Computed values

At the r2SCAN+rVV10 level, Nb5CoZn4 (P4/mmm) (on the lattice of Hf5CoZn4) shows a net magnetic moment μ of 0.24 μB/atom.
According to DFT (PBEsol), NbAu$_{6}$Ni (P4/mmm) (remark: doubtful: two programs disagree under PBEsol) has a net magnetic moment μ of 0.16 μB/atom.
At the HSEsol level, Cr$_{2}$AlN (P6$_{3}$/mmc) shows a net magnetic moment μ of 1.25 μB/atom.
At the TM level, PtCoAl (C2/m) shows a net magnetic moment μ of 0.37 μB/atom.
At the DD-RSH-CAM level, Ba$_{2}$MnB$_{2}$O$_{6}$ (C2/m) (alternating spin-up and spin-down (110) planes) shows a net magnetic moment μ of 0.00 μB/atom.
According to r2SCAN+rVV10, HfTiVSe6 (P3m1) has a net magnetic moment μ of 0.12 μB/atom.
At the DFT (PBEsol) level, Cr$_{2}$NiCu (P4/mmm) (constrained to the Cr$_{2}$PtCu lattice) shows a net magnetic moment μ of 0.00 μB/atom.
At the r2SCAN meta-GGA level, Mn$_{4}$GaC$_{2}$As (P-6m2) (under 1.5 GPa) shows a net magnetic moment μ of 1.15 μB/atom.
At the PBEsol+SOC level, Co3Pd5 (P4/mmm) shows a net magnetic moment μ of 0.92 μB/atom.
At the DFT (PBEsol) level, MnNi$_{10}$ (C2/m) (ε = +3.6% along [010], all other strain components zero) shows a net magnetic moment μ of 0.85 μB/atom.
According to TM, MgFeCu$_{2}$N (P4/mmm) has a net magnetic moment μ of 0.00 μB/atom.
According to r2SCAN meta-GGA, H8Co3P2O12 (P21/c) has a net magnetic moment μ of 0.36 μB/atom.